Within r²SCAN, MnSnPb (Ima2) is found to have a total magnetic moment per atom of 1.08 μB/atom.
AgCoCaSi2 (No. 119) was studied in HSE06, where its total magnetic moment per atom equals 0.39 μB/atom.
Sr4TiRuO8 (Cmmm) was studied in LAK, where its total magnetic moment per atom equals 0.14 μB/atom.
Within HSE03, InAu2Co (No. 47) is found to have a total magnetic moment per atom of 0.00 μB/atom.
Within r²SCAN, Hf4Cr3 (No. 139) is found to have a total magnetic moment per atom of 0.49 μB/atom.
Ru2GdGeSi (No. 107) was studied in MVS, where its total magnetic moment per atom equals 1.44 μB/atom.
Within PBEsol, Sn2Co2Ba (No. 139) is found to have a total magnetic moment per atom of 0.17 μB/atom.
Ni2LaO4 (No. 88) was studied in HSE06, where its total magnetic moment per atom equals 0.14 μB/atom.
Within r²SCAN, ReMoS3Se (No. 156) is found to have a total magnetic moment per atom of 0.14 μB/atom.
FeSbO4 (I41md) (spins alternating (001) planes) was studied in PBEsol, where its total magnetic moment per atom equals 0.00 μB/atom.
MoV2CrO6 (No. 146) was studied in MS0 (remark: doubtful), where its total magnetic moment per atom equals 0.04 μB/atom.
Ni4CuCo3 (No. 8) (under biaxial strain of +3% in the (001) plane, other dimensions fixed) was studied in PBEsol, where its total magnetic moment per atom equals 0.95 μB/atom.